- orthorhombic Na2GeBr4 [Pbam]: DFT-HSE06 calculated VBM–CBM gap 3.44 eV
- BaLaNiRuO6 [I-4]: DFT-HSE06 calculated VBM–CBM gap 2.58 eV
- monoclinic C8H12Cl2N6O4 [C2/c]: DFT-HSE06 calculated VBM–CBM gap 2.45 eV
- tetragonal KSn2Cl5 [I4/mcm]: DFT-HSE06 calculated VBM–CBM gap 3.74 eV
- cubic La2CoScO6 [Fm-3m]: r²SCAN+U calculated VBM–CBM gap 3.27 eV
- tetragonal Fr2AmBr4 [I4/mmm]: DFT-HSE06 calculated VBM–CBM gap 1.85 eV
- cubic K2PrNpO6 [Fm-3m]: DFT-HSE06 (remark: 4f levels left out) calculated VBM–CBM gap 3.20 eV
- triclinic CsPbPuCl6 [P1]: DFT-HSE06 calculated VBM–CBM gap 3.61 eV